| Crystal | Space group | Theory | Remark | Maximum zone-center phonon frequency (no LO-TO splitting) [1/cm] |
|---|---|---|---|---|
| monoclinic C4 Sc2 Zr3 | C2/m | PBEsol | without LO-TO splitting | 623 |
| rhombohedral Ba1 Ga2 Ir1 | R-3m | PBEsol | without LO-TO splitting | 203 |
| hexagonal Cu3 Ga2 Mg1 | P63/mmc | PET-OMat-S (machine-learned potential) | without LO-TO splitting | 243 |
| Zr3GaN | Cmcm | PBEsol | without LO-TO splitting | 533 |
| cubic In1 Sc1 Y1 Zn1 | F-43m | PBEsol | without LO-TO splitting | 185 |
| orthorhombic Al1 Au1 Ca1 Sr1 | Amm2 | PBEsol | without LO-TO splitting | 260 |
| monoclinic Au2 Pd6 Pt1 | C2/m | EAM (force field) | without LO-TO splitting | 192 |
| rhombohedral Al3 Pd4 Zr1 | R-3m | PBEsol | without LO-TO splitting | 344 |
| monoclinic Mg2 Pd4 Sn3 | C2/m | SevenNet-l3i5 (machine-learned potential) | without LO-TO splitting | 210 |
| trigonal Co1 Ir2 Sc3 | P-3m1 | MACE-MPA-0 (machine-learned potential) | without LO-TO splitting | 256 |
| LaRuNiGa2 | P4/nmm | PBEsol | without LO-TO splitting | 241 |
| Sc3PdAl3Si2 | P-62m | PBEsol | without LO-TO splitting | 372 |
| orthorhombic Fr1 H5 Rb4 | Immm | PBEsol | without LO-TO splitting | 719 |
| monoclinic ordered Hg0.6Zn0.4Te | C2 | PBEsol | without LO-TO splitting | 178 |
| monoclinic Mo1 S2 Te2 Zr1 | Cm | rVV10 | without LO-TO splitting | 329 |
| HfRhPtIn | I-4m2 | PBEsol | without LO-TO splitting | 186 |
| rhombohedral Au1 Cl1 Rb2 | R-3m | PBEsol | without LO-TO splitting | 118 |
| Pd2Au3CuSn6 | P-3m1 | PET-OMat-S (machine-learned potential) | without LO-TO splitting | 193 |
| rhombohedral Ag1 Cu3 Ni1 | R3m | PBEsol | without LO-TO splitting | 268 |
| orthorhombic Be1 Te2 Zn1 | Pmc21 | PET-MAD-S 1.6 (machine-learned potential) | without LO-TO splitting | 453 |
| Ru2O5 | C2/m | PBEsol | without LO-TO splitting | 805 |
| tetragonal Au5 Pt4 | I4/mmm | PBEsol | without LO-TO splitting | 155 |
| FeW3 | Fm-3m | PBEsol | without LO-TO splitting | 208 |
| Hf2TiSe4Te2 | C2/m | rVV10 | without LO-TO splitting | 242 |